Simulation summary

Zn2SnSiN4 (Pmn21) by hybrid DFT (HSE06) => computed least direct gap 2.59 eV, computed band gap with spin-orbit coupling 2.59 eV
WTeSe (No. 186) by hybrid DFT (HSE06) => computed least direct gap 1.71 eV